Computed values

Crystal  Symmetry  Method  net spin moment [μ_B/atom]
BiMgCdAlTe2  #160  r2SCAN+rVV10  0.00